Within DFT-HSE06, HgSi2O4 (Imma) is found to have a cell volume per atom of 16.4 Å^3/atom.
Within r²SCAN+U, trigonal Si2TeO7 (P-31c) is found to have a cell volume per atom of 13.7 Å^3/atom.